First-principles data

Ga2O3(010) (β-gallia structure) with a Na(110) overlayer; r2SCAN+rVV10 (remark: this method failed its lab check); separation work: 1.84 J/m^2; W_adh (upper limit 2 × metal surface energy): 0.53 J/m^2; Young contact angle θ_Y: 0 degrees
NiTe2–1L-PtS2 interface; r2SCAN+rVV10; W_ad (unrelaxed): 0.297 J/m^2; vertical distance between the monolayer and the surface: 3.301 Å; contact work function: 4.665 eV; vacuum level shift on adding the 2D layer: 0.326 eV
LiZn(111) (Fd-3m) grown on ZrO2(100) (Pca21); r2SCAN+rVV10 (remark: this method failed a lab check: work of separation); ideal work of separation (W_sep): 1.03 J/m^2
LaCu2 on ZnO(10-10); r2SCAN with HSE06 band edges (remark: this method failed its lab check); electron Schottky barrier: -0.44 eV; hole Schottky barrier: 2.94 eV
Re(0001) (P63/mmc) grown on V2O5(001) (P21/m); r2SCAN+rVV10 (remark: this method failed a lab check: work of separation); ideal work of separation (W_sep): 2.06 J/m^2
largely disordered LaRe on top of amorphous ZrO2, interfacial oxygen 7 nm⁻²; DFT-r2SCAN (remark: a learned potential made the glass; this method failed its lab check); metal gate effective work function: 3.411 eV
P63/mmc Ti2AlC(0001) on C2/c LaNbO4(110); r2SCAN+rVV10 with HSE06 band edges (remark: this method failed a lab check: a barrier's change between two metals on one substrate); electron Schottky barrier: 0.48 eV; hole Schottky barrier: 4.79 eV
HoAuSn(110) (F-43m) grown on Ba3V2O8(01-12) (R-3m); r2SCAN+rVV10; ideal work of separation (W_sep): 1.05 J/m^2; shortest film–substrate distance: 2.20 Å; interface dipole potential step ΔV: 1.66 eV
PtIn2(110) (Fm-3m) grown on BeSe(110) (F-43m); r2SCAN+rVV10; shortest film–substrate distance: 2.46 Å; interface dipole potential step ΔV: 0.11 eV
Pd(110) (Fm-3m) grown on Rb2ZnCl4(010) (Pnma); r2SCAN+rVV10; shortest film–substrate distance: 2.35 Å; interface dipole potential step ΔV: 0.80 eV
SnO(001) (litharge structure) with a Ti(0001) overlayer; r2SCAN+rVV10 (remark: this method failed its lab check); separation work: 1.75 J/m^2; W_adh (upper limit 2 × metal surface energy): 1.75 J/m^2; Young contact angle θ_Y: 106 degrees
SnTe(110) (Fm-3m) grown on CaCN2(01-12) (R-3m); r2SCAN+rVV10; ideal work of separation (W_sep): 0.37 J/m^2; shortest film–substrate distance: 2.40 Å; interface dipole potential step ΔV: 0.99 eV